First-principles data

HfO2(-111) (monoclinic, fluorinated surface, 18.3 F/nm²), reaction HfBr* + F* + SiBr4(g) → HfBr2* + SiFBr3(g) at a top Hf atom (originally bonded to 6 F; already out on the surface, 6.3 Å from its lattice site), for a reconstructed variant of the surface, lateral cell area 1.31 nm² by ωB97M-V//r2SCAN+rVV10 (remark: not checked against measurements; the surface has many rebuilt forms, and lower ones may exist; the surface is metastable, as it has a lower form) => ΔE of ligand uptake -0.29 eV